At the ωB97X-D3(BJ) level, the gas-phase ligand exchange Rh(MeCp)(chd) + AlCl3 → Rh(chd)Cl + Al(MeCp)Cl2 (chd: 1,3-cyclohexadiene) shows a r(Rh–C) of the reacting bond in the first reactant of 2.20 Å, a first-reactant Mayer bond order for the Rh–C bond that undergoes reaction of 1.85, a first reactant's Hirshfeld charge on rhodium of 0.33 e, a bond distance d(Al–Cl) (reactant 2, reacting bond) of 2.07 Å, a Mayer bond order of the second reactant's reacting aluminum–chlorine bond of 1.27 and a Hirshfeld charge on Al in the second reactant of 0.54 e. According to ωB97X-D3(BJ), the gas-phase reaction (MeCp)Rh(1,3-chd) + CH3OH → Rh(CH3O)(1,3-chd) + MeCpH (MeCpH: 1-methylcyclopentadiene, chd: 1,3-cyclohexadiene) has a r(Rh–C) of the reacting bond in the first reactant of 2.20 Å, a first-reactant Mayer bond order for the Rh–C bond that undergoes reaction of 1.85, a first reactant's Hirshfeld charge on rhodium of 0.33 e, a bond distance d(H–O) (reactant 2, reacting bond) of 0.96 Å and a Mayer bond order of the second reactant's reacting hydrogen–oxygen bond of 0.98.